Simulation summary

SevenNet-l3i5 (machine-learned potential) gives ordered HfSi0.5Ge0.5O4 (I-4m2) a formation energy referenced to the I41/amd phases of HfSiO4 and HfGeO4 of 4.717 meV atom⁻¹.